Simulation summary

Ni$_{2}$PtCoSi$_{4}$ in Pm, no. 6, +1% uniaxial strain parallel to [001]
functional: optB88-vdW
density of electronic states g(E) within roughly 0.2 eV on either side of the Fermi level: 0.280 states/eV per atom

Pb2ZnTe3 in I4/mmm
functional: SCAN
remark: doubtful
density of electronic states g(E) within roughly 0.2 eV on either side of the Fermi level: 0.070 states/eV per atom

Ru$_{2}$Th in Fd-3m, no. 227, +2% biaxial (001) strain at constant perpendicular cell length
functional: PBEsol
density of electronic states g(E) within roughly 0.2 eV on either side of the Fermi level: 1.240 states/eV per atom
strain energy: 16.58 meV atom⁻¹
mean in-plane normal stress in the tension-positive convention: 6.973 GPa

TiHfCN in P4/mmm
functional: r2SCAN
density of electronic states g(E) within roughly 0.2 eV on either side of the Fermi level: 0.277 states/eV per atom
average Fermi velocity: 7.095 10⁵ m/s